DFT results

When an O atom (bonded to 1 In and 2 Ga; 3.15 Å from the defect) at interstitial H (charge -1; as a hydroxyl; nearest metals Ga at 2.4 Å, Zn at 2.5 Å, Zn at 2.5 Å, In at 2.6 Å and In at 3.1 Å) in amorphous InGaZnO4 of low density (5.24 g/cm³) is calculated with LAK on r2SCAN geometries (remark: such values missed their lab check; a learned potential made the glass; metals trap two of the electrons, and in HSE06 such forms are almost never as stable as charge +1; includes a lasting rearrangement of the glass), the NQCC C_Q for ¹⁷O is 4.08 MHz.